DFT results

According to HSE06 ΔSCF, a Si atom (bonded to 2 O at 1.64 to 1.92 Å and 2 Si at 2.35 to 2.38 Å; 4.1 Å from the defect's centre; 0.9 Å into the Si from the interface) at a Si vacancy (charge 0; 0.6 Å into the Si from the interface) in a stack of atomistic model 3 of SiO$_{2}$ on the (001) surface of silicon (remark: atoms' shifts narrowly missed their lab check; one small model of the interface; includes a wider rearrangement of the stack; atoms move off their sites; the frozen core made Si's shifts 12% too large in test molecules) has a Si 2p core-level shift (CLS) referenced to the same atom in the defect-free cell of 0.25 eV.